First-principles data

| Compound | System | Theory | Remark | Formation energy (charge +1) [eV] |
|---|---|---|---|---|
| chlorine substituting for oxygen in amorphous indium gallium zinc oxide (In:Ga:Zn = 3:2:1) | O site, original bond lengths 2.01 Å (Zn), 2.04 Å (In), 2.10 Å (In), Fermi energy at the CBM, relative to ½Cl<sub>2</sub> and ½O<sub>2</sub> | HISS | a learned potential made the glass; not checked against measurements; one site in one model | 1.36 |